Task: estimate the binary-encounter-Bethe (BEB) theory on Hartree-Fock orbitals with an ωB97M-V threshold result for gaseous InCl2(OEt) (name: dichloro(ethoxo)indium) (remark: not checked against measurements).
Answer: maximum total electron ionization cross section σ_max 16.3 Å² and incident electron energy at maximum ionization cross section 79 eV

Task: estimate the binary-encounter-Bethe (BEB) theory on Hartree-Fock orbitals with an ωB97M-V threshold result for gaseous TaCl2 (name: tantalum dichloride) (remark: not checked against measurements; Hartree-Fock's electronic state may differ from DFT's; a ground state's spin is unsure).
Answer: maximum total electron ionization cross section σ_max 11.8 Å² and incident electron energy at maximum ionization cross section 65 eV

Task: estimate the binary-encounter-Bethe (BEB) theory on Hartree-Fock orbitals with an ωB97M-V threshold result for gaseous In(OAc)3 (name: tris(acetato)indium) (remark: not checked against measurements).
Answer: maximum total electron ionization cross section σ_max 23.3 Å² and incident electron energy at maximum ionization cross section 94 eV

Q: What does binary-encounter-Bethe (BEB) theory on Hartree-Fock orbitals with an ωB97M-V threshold give for gaseous CrOF2 (name: difluorooxochromium) (remark: not checked against measurements; Hartree-Fock's electronic state may differ from DFT's)?
A: The maximum total electron ionization cross section σ_max is 5.76 Å² and the incident electron energy at maximum ionization cross section is 122 eV.

Q: What does binary-encounter-Bethe (BEB) theory on Hartree-Fock orbitals with an ωB97M-V threshold give for gaseous Ru(CO)4(NCMe) (name: (acetonitrile)tetracarbonylruthenium) (remark: not checked against measurements; Hartree-Fock's electronic state may differ from DFT's)?
A: The maximum total electron ionization cross section σ_max is 21.7 Å² and the incident electron energy at maximum ionization cross section is 88 eV.

Q: What does binary-encounter-Bethe (BEB) theory on Hartree-Fock orbitals with an ωB97M-V threshold give for gaseous Nb(O)H3 (name: trihydridooxoniobium) (remark: not checked against measurements; Hartree-Fock's electronic state may differ from DFT's)?
A: The maximum total electron ionization cross section σ_max is 6.98 Å² and the incident electron energy at maximum ionization cross section is 76 eV.

Task: estimate the binary-encounter-Bethe (BEB) theory on Hartree-Fock orbitals with an ωB97M-V threshold result for gaseous Rh(allyl)(CO)2 (name: (allyl)dicarbonylrhodium) (remark: not checked against measurements; Hartree-Fock's electronic state may differ from DFT's).
Answer: maximum total electron ionization cross section σ_max 18.3 Å² and incident electron energy at maximum ionization cross section 82 eV

Task: estimate the binary-encounter-Bethe (BEB) theory on Hartree-Fock orbitals with an ωB97M-V threshold result for gaseous GeN (name: germanium mononitride).
Answer: maximum total electron ionization cross section σ_max 4.96 Å²